Calculated properties

## zinc blende ZnS (F-43m), sodium interstitial (Na_i)
DD-RSH-CAM results
distance from the Na atom to its nearest neighbour, Zn (charge +1): 2.56 Å